Calculated properties

According to DFT (r2SCAN), the calcium scandium zirconium arsenide Ca2ScZrAs4 in P2/m, monoclinic has a field gradient Vzz (Sc) of -0.44 ×10²¹ V/m², a field gradient's asymmetry (Sc) of 0.89, a quadrupole coupling size (Sc) of 2.35 MHz, a highest NQR line (Sc) of 0.460 MHz, a field gradient Vzz (Zr) of 1.22 ×10²¹ V/m² and a field gradient's asymmetry (Zr) of 0.96.

According to DFT (r2SCAN), Cu3Ag2 intermetallic in P4/nmm, tetragonal has an elastic constant (C11) of 156 GPa, an elastic constant (C12) of 103 GPa, an elastic constant (C13) of 124 GPa, an elastic constant (C33) of 141 GPa, an elastic constant (C44) of 63.7 GPa and an elastic constant (C66) of 55.7 GPa.

According to DFT (r2SCAN), SrAg3Au intermetallic in I4mm, tetragonal has a wavelength (dip in reflectance) of 700 nm and a reflectance (dip in reflectance) of 60 %.

According to DFT (r2SCAN), Ti2VIr2CuAl2 in P-4m2 has a colour CIELAB (L*) of 76, a colour CIELAB (a*) of 1, a colour CIELAB (b*) of -1 and a colour CIELAB (C*) of 2.

At the DFT (r2SCAN) level, Sc2AgAu intermetallic in P4/mmm, tetragonal shows a width of hyperbolic range of 0.00 eV and a mean interband ε2 from 800 to 2500 nm of 16.

At the DFT (r2SCAN) level, YNiCu2Ga intermetallic in Imm2, orthorhombic shows a colour CIELAB (L*) of 83, a colour CIELAB (a*) of 1, a colour CIELAB (b*) of 2 and a colour CIELAB (C*) of 3.

At the DFT (r2SCAN) level, the titanium niobium carbide Ti3NbC4 in Cmmm, orthorhombic shows an interband ε2 (0.5 eV) of 8.5, an interband ε2 (0.75 eV) of 7.0, an interband ε2 (1 eV) of 7.7, an interband ε2 (1.25 eV) of 7.9, an interband ε2 (1.5 eV) of 8.6 and an interband ε2 (2 eV) of 14.

According to hybrid DFT (HSE06), the rubidium nickel oxide Rb3NiO3 in Cmcm, orthorhombic has a sizes of the largest moments within atomic spheres (Ni) of 1.80 μB and a sizes of the largest moments within atomic spheres (O) of 0.38 μB.

At the DFT (r2SCAN) level, the lanthanum ruthenium platinum arsenide La2RuPt3As4 in P-4m2, tetragonal shows a sizes of spin moments (with spin-orbit coupling, Ru) of 0.69 μB.

At the DFT (r2SCAN) level, Cs3PdPb4 intermetallic in Pmmn, orthorhombic shows a nearest neighbours (Pd–Pb) of 2.75 Å and a nearest neighbours (Cs–Pb) of 3.81 Å.

According to DFT (r2SCAN), the cobalt titanium telluride CoTi3Te6 in R-3, rhombohedral has an energy of formation of -0.69 eV per atom.

At the r2SCAN+rVV10 level, Rb4DyU3S8 in R-3m shows an energy of formation of -1.86 eV per atom.